Formula; Space group; Case; Functional; Remark; Result
alpha-sodium aluminate; R-3m; Ga-for-Al substitution (Ga_Al), 1 in 16; PET-MAD-S 1.6 (machine-learned potential); -; substitution energy 3.1 eV
ordered PbS0.8Se0.2(100); Immm; 4.3 Å film; DFT-PBE; -; "mean distance to the nearest neighbour 2.748 Å; distance between the film's outermost nuclei 1.978 Å; shortest distance between two atoms 2.725 Å"
Bi3SbTe6; Pm; 2D slab, 1 layer; DFT (LDA); -; mean electron effective mass 0.09 m_e
barium disulfide (BaS2); Cmmm; (100) surface plane, 8.6 Å film; HSE06@PBE; -; ionization energy 4.1 eV
GeLi2O6W; R-3; -; DFT (LDA); doubtful: it includes the strain energy of another functional's geometry; formation energy -2.3 eV/atom
alpha-germanium nitride; -; neutral N vacancy (V_N) (site 4 of 4), 28-atom cell, N-rich; DFT (r2SCAN); doubtful: it includes the strain energy of another functional's geometry; formation energy 3.3 eV
β-lithium sulfate(100); -; 8.1 Å film; HSE06@PBE; -; calculated smallest direct gap 7.541 eV
LaCuOS; P4/nmm; (100) surface, 8.0 Å film; PBE+D3(BJ); -; electron affinity 2.2 eV
GeSi5; Imm2; neutral Ge vacancy (V_Ge), 30-atom cell, Ge-rich; DFT (r2SCAN); -; formation energy 4.0 eV
CHf5N5Zr; Cm; -; WC; doubtful: it includes the strain energy of another functional's geometry; formation energy -2.0 eV/atom
CN2Nb2Zr; I4/mmm; -; MACE-MPA-0 (machine-learned potential); -; bulk modulus 291 GPa
N3Nb2Ta(010); Amm2; 8.8 Å film; DFT-PBEsol; -; density of states within about 0.2 eV of the Fermi level 0.514 states/eV per atom